Simulation summary

Task: estimate the r2SCAN result for an O atom (bonded to 1 In, 2 Ga and 1 Zn; 3.26 Å from the defect) at an O vacancy holding one H (charge +1; as H on metal; the missing O was bonded to 1 In, 1 Ga and 1 Zn; nearest metals Ga at 2.0 Å, In at 2.3 Å, Zn at 2.5 Å, Ga at 2.8 Å and Ga at 3.2 Å) in non-crystalline InGaZnO$_{4}$ (remark: such values missed their lab check; a learned potential made the glass; the sign means little, as η is near 1).
Answer: C_Q(¹⁷O) -1.33 MHz and asymmetry parameter of the nuclear quadrupole interaction 0.95